Calculations on the recoil ejection of Mo from the surface of S/Mo(100) at a coverage of 7.6 atoms/nm² (out-of-plane outward kick to Mo, recoil energy 8.432 eV, surface bonds 9 Mo-Mo and 4 Mo-S, 1.25 Å below the highest atom, 0.79 nm² cell, T 0 K, one MD run) with r2SCAN molecular dynamics yield a normal kinetic energy of the Mo atom at 135.08 fs of 1.00 eV, a normal kinetic energy of the Mo atom at 177.55 fs of 0.51 eV and a normal kinetic energy of the Mo atom at 237 fs of 0.25 eV.